Computed values

Crystal, Space group, Case, Theory, Remark, Result
gas-phase reaction RuO4 + Si(OH)(OSiH3)3 → RuO3(OSi(OSiH3)3)(OH), -, second reactant: a molecular model of a lone silanol; surface modeled: silica, PBE0-D3(BJ)//ωB97X-D3(BJ), "not checked against measurements; a species has a lower, rearranged form", enthalpy change of the reaction at 298 K 93.4 kJ mol⁻¹
Si on the Ni site at the (011) twin boundary in MnP-type NiSi, -, 3.01 solute atoms/nm², r²SCAN + Landauer transport, this method missed its lab check on pure metals' clean boundaries; may not be converged, Δγ_GB (specific resistance change from the clean GB) 0.25 fΩ m²; resistance-area product 2.09 fΩ m²; mean reflection coefficient for electrons 54.0 %; ballistic Landauer conductance per unit area 0.2586 ×10¹⁵ S/m²
substrate-free film of 4 cation planes cut parallel to (100) from a halite-type ZnO crystal (Fm-3m), -, bare surfaces, one-shot HSE06 on r²SCAN+rVV10 orbitals and geometries, this method missed its lab check; the k-mesh can miss a band edge, E_vac − E_VBM(bulk) averaged over both surfaces 6.30 eV
"Sc-substituted GaN in the layered hexagonal phase, kept flat, with Sc at 50% cation-site occupancy", -, "epitaxially strained to the (0001) plane of the wurtzite phase at -2% biaxial strain, single Ga₂₄Sc₂₄N₄₈ SQS", r²SCAN+rVV10, -, mean net Bader charge of Ga 1.67 e; mean net Bader charge of Sc 1.86 e; mean net Bader charge of N -1.76 e
α-quartz SiO2, P3221, "F on O's site next to P on Si's site, in its lowest form at each charge", HSE06 hybrid DFT, not checked against measurements, "minimum principal component of the elastic dipole tensor, charge state -2, Fermi level at the valence band maximum (positive for expansion) -5.3 eV; P_2 (principal elastic dipole components ordered P_1 ≤ P_2 ≤ P_3, positive = expansive), q = -2, E_F = E_VBM -1.1 eV; highest principal component of the elastic dipole tensor, P_max (charge state -2, Fermi level at the valence band maximum, positive for expansion of the host) 7.6 eV"
amorphous InGaZnO4 of low density (5.53 g/cm³), -, "O atom (bonded to 2 In and 1 Ga; 2.81 Å from the defect) at an O vacancy (charge +2; the missing O was bonded to 3 In and 1 Ga; nearest metals Ga at 2.1 Å, In at 2.3 Å, In at 2.6 Å, In at 2.6 Å and Ga at 3.3 Å)", LAK on r²SCAN geometries, such values missed their lab check; a learned potential made the glass; includes a lasting rearrangement of the glass, ¹⁷O quadrupole coupling C_Q (eQV_zz/h) 5.90 MHz
oxygen vacancy (V_O) in amorphous indium gallium oxide with In:Ga = 3:1, -, independent structural model 5 with 180 atoms, r²SCAN + transition-state theory, a learned potential made the glass; not checked against measurements; corrected for the glass's own relaxation, "activation energy for defect diffusion (charge +2, 100–400 °C) 1.36 eV; log10 D_0 (cm²/s), q = +2, 100–400 °C -1.5"
"Mn single atom + V_Se(top) + V_Se(bottom), same column, in free-standing 1H-WSe₂ monolayer", -, TS for passing through the sheet, r²SCAN+rVV10, -, perpendicular distance from the mid-plane of the sheet 0.00 Å; net Bader charge of Mn 0.05 e; Hirshfeld magnetic moment of Mn 2.21 μB; total magnetic moment 1 μB; shortest Mn-W distance 2.15 Å; sheet distortion energy (E_dist) 3.56 eV
mono-H-terminated Si(100)-(2×1) (one H bonded to each dimer atom), -, "etch step (*Ge)2(*GeH)SiF + HF(g) + H2O(g) → (*Ge)(*GeH)SiF2 + *GeH + H2O(g) (HF breaking the Si-Ge back bond, with H2O as the proton's relay; Ge in place of three of the site's Si neighbours), simulation cell with a 1.18 nm² cross-section parallel to the surface", HSE06-D3(BJ)//r²SCAN+rVV10, r2SCAN+rVV10 missed its lab check on barriers; a higher saddle may lie on the way; the saddle covers only a later part of the step, intrinsic activation energy (relative to the adsorbed reactant) 1.20 eV; transition state energy with respect to the separated reactants 0.42 eV
gas-phase reaction Ag(hfac)(OH2) → Ag(hfac) + H2O, -, hfac: hexafluoroacetylacetonato, ωB97M-V//PBE0-D3(BJ), not checked against measurements, "bond dissociation enthalpy at 298 K 57.9 kJ mol⁻¹; free energy change ΔG for the reaction at 298 K, 1 bar 21 kJ mol⁻¹; free energy change ΔG for the reaction at 500 K, 1 bar -5 kJ mol⁻¹; free energy change ΔG for the reaction at 700 K, 1 bar -31 kJ mol⁻¹"
gas-phase ion-pair formation e⁻ + BCl3(NCMe) → BCl3⁻ + MeCN⁺ + e⁻, -, NCMe: acetonitrile, ωB97M-V//ωB97X-D3(BJ), not checked against measurements, thermochemical threshold at 0 K 11.77 eV
amorphous In-Ga-Zn oxide (In:Ga:Zn = 1:2:1), -, "O atom (bonded to 2 In and 1 Ga; 3.96 Å from the defect) at interstitial H (charge -1; as H on metal; nearest metals Ga at 1.7 Å, In at 2.1 Å, In at 2.4 Å, Zn at 2.8 Å and In at 3.0 Å)", LAK on r²SCAN geometries, such values missed their lab check; a learned potential made the glass; usually not the lowest form at this charge; includes a lasting rearrangement of the glass, ¹⁷O quadrupole coupling C_Q (eQV_zz/h) 5.25 MHz
elementary step CH₃C(CH₂)CH₃* + * → CH₃C(CH)CH₃* + H* on Cu(111), -, -, harmonic transition-state theory on r²SCAN+rVV10//rev-vdW-DF2, the same calculation in rev-vdW-DF2 missed its lab check on barriers, log10 of the forward rate constant in s⁻¹ at 200 °C -0.4; log10 of the forward rate constant in s⁻¹ at 300 °C 1.9; log10 of the forward rate constant in s⁻¹ at 400 °C 3.5; base-10 logarithm of the per-site reverse rate constant in s⁻¹ at 300 °C and unit coverages 5.4; log10 of the reactive sticking coefficient at 300 °C -8.0
gas-phase dissociative ionization e⁻ + SnF(dmamp) → Sn(dmamp)⁺ + F + 2 e⁻, -, dmamp: 1-dimethylamino-2-methyl-2-propoxo, ωB97M-V//ωB97X-D3(BJ), not checked against measurements, thermochemical threshold at 0 K 10.86 eV
transition state of the gas-phase ligand metathesis of SiHCl₃ with AlI₃ yielding SiCl₃I and AlHI₂, -, on the singlet surface, ωB97X-D3(BJ), -, forming Al–H bond length 1.70 Å; Al–H Mayer bond order (forming bond) 0.39
the aqueous equilibrium [TaO(OH)3(H2O)2] + C3H7NO2 ⇌ [TaO(C3H7NO2)(OH)3(H2O)] + H2O, -, "ligand, in any protonation state: L-alaninate", PBE0-D3(BJ)/SMD//B3LYP-D4 with no outer waters, "not checked against measurements, and ωB97M-V/SMD's mean absolute error on binding constants is 8.1 log units", log K at 25 °C 4.1
cubic AlNi, Pm3̄m, substitutional vanadium on the nickel site, RPBE, not checked against measurements, ΔE_f relative to the most stable V site (Ni-rich limit set by E_f = 0 for a native defect) 1.40 eV; ΔE_f relative to the most stable V site (Al-rich limit set by E_f = 0 for a native defect) 0.00 eV; relative formation energy of V (most stable site = 0) at chemical potentials midway between the two limits 0.50 eV
pristine amorphous Al₂O₃, -, "MoO2Cl2 adsorbed on a full inhibitor layer of (dimethylamino)trimethylsilane (bound by SiMe3(NMe2) → SiC4H12N* + CH3*; 0.9 per nm²), cell footprint 1.11 nm²", transition-state theory on HSE06-D3(BJ)//r²SCAN+rVV10, not checked against measurements; one patch of a glass that a learned potential made; with estimated vibrations, Arrhenius activation energy for molecular desorption (400 °C) 1.55 eV; log10(k_des/s⁻¹) for molecular desorption at 250 °C 4.0; log10(k_des/s⁻¹) for molecular desorption at 400 °C 7.3; log10(k_des/s⁻¹) for molecular desorption at 550 °C 9.4
reaction MoHCp2* → MoH(Cp)* + (Cp)* on Mo(110), -, -, RPBE//rev-vdW-DF2, this method puts whole depositions too far uphill, reaction energy for separately adsorbed reactants and products -0.02 eV
beta-Si₃N₄, -, zinc in an interstitial position, DD-RSH-CAM, a lower state may be missing; this method missed its lab check, maximum stable charge state 2 e
amorphous gallium zinc oxide (Ga:Zn = 1:1 in atomic ratio) with interstitial hydrogen, -, mean over samples, HISS, "a learned potential made the glass; the activation energy is too high, to judge by measurements", "long-range migration barrier from the lowest-energy site, charge state +1 1.44 eV"
Ge-Si bond breaking by HF₂⁻(aq) in SiGe modeled as a Ge(SiH₃)(OH)₂-SiH₃ cluster, -, "extra explicit waters: 3, etchant: 1 M, mechanism: direct (no adduct), path: alternative to the lowest found", ωB97M-V/SMD//B3LYP-D4, this method missed its lab check; ωB97M-V's barriers for Ge and SiGe are far above those from measured etch rates, "effective activation Gibbs energy at 25 °C (maximum rise above the lowest preceding minimum, reactants included) 133.5 kJ mol⁻¹"
Si–Si scission by aqueous N(CH₃)₄⁺/OH⁻ in Si(SiH₃)F₂-SiH₃ (Si cluster model), -, "3 extra explicit H2O, [preassociated etchant] = 1 M, associative mechanism", B3LYP-D4/C-PCM, this method missed its lab check, rise in G at 25 °C evaluated between the same two points as the ωB97M-V barrier 50.8 kJ mol⁻¹
gas-phase reaction As(SiH3)Cl2 → AsCl2 + SiH3, -, -, r²SCAN-D4//PBE0-D3(BJ), -, bond dissociation enthalpy at 298 K 219.4 kJ mol⁻¹